PBEsol predicts that ordered Mg0.5Zn0.5O [Cm, No. 8] has a mean electron mass of 0.26 electron masses.

PET-MAD-S 1.6 (machine-learned potential) gives GeSi2C2 [R3m] a volume of 12.4 Å³ per atom.

revPBE gives lead cadmium sulfide (PbCdS2) [R3m, No. 160] (constrained to the PbCdSe2 lattice) a computed smallest direct gap of 1.550 eV.

PBEsol predicts that zirconium tungsten molybdenum nitride (Zr2WMo3N6) [P3m1, No. 156] (+1% isotropic strain within the (11-20) plane) has a density of states within about 0.4 eV of the Fermi level of 0.376 states/eV per atom, an energy relative to the unstrained cell of 4.284 meV/atom and a mean in-plane stress, positive in tension of 6.771 GPa.

MACE-MPA-0 (machine-learned potential) predicts that Ga3AlP3As [Cm, No. 8] (under uniaxial strain of +3% in the [010] direction) has a volume of 21.8 Å³ per atom.

LDA gives tin zirconium molybdenum sulfide (SnZr2MoS8) [P3m1, No. 156] a density of states within about 0.4 eV of the Fermi level of 0.257 states/eV per atom.

LDA predicts that ordered Ge1.5Si1.5N4 [P-6, No. 174] has a computed smallest direct gap of 3.114 eV.

PW91 predicts that TiCSi2O8 [C2] has a computed band gap of 3.81 eV.